Compound	Case	Theory	Remark	Product-state bond length of the newly formed H–Ge bond [angstrom]
otherwise clean pseudomorphic Si<sub>0.5</sub>Ge<sub>0.5</sub>(001)-2×1 on Si (−2.0% in-plane strain)	reaction PH* → P* + H* (decomposition of an adsorbed fragment; the group's H moves to a surface Ge atom that is bonded to its site) bridging neighbouring atoms of two dimers in one row (Si and Si), surface supercell of 2.36 nm²	r2SCAN+rVV10	one random arrangement of the alloy; the reference surface relaxed to a lower form	1.53